We ran r2SCAN on TbPd2Ge (Pnma) and found that its D(EF) is 0.33 per eV per atom.
When YCu2ZnGa (Imm2) is calculated with r2SCAN, the D(EF) is 0.54 per eV per atom.
When BaAg3Al2 (Cmcm) is calculated with r2SCAN, the D(EF) is 0.45 per eV per atom.
We ran r2SCAN on LaAu3Al2 (Cmmm) and found that its D(EF) is 0.42 per eV per atom.
We ran r2SCAN on Cu2PdGeSe4 (I-42m) and found that its D(EF) is 0.58 per eV per atom.
When Y4Ru7Ge6 (Im-3m) is calculated with r2SCAN, the D(EF) is 0.60 per eV per atom.
We ran r2SCAN on La2Pd4Zn3Sn (P-4m2) and found that its D(EF) is 0.57 per eV per atom.
We ran r2SCAN on La5ZnAl4 (P4/mmm) and found that its D(EF) is 0.62 per eV per atom.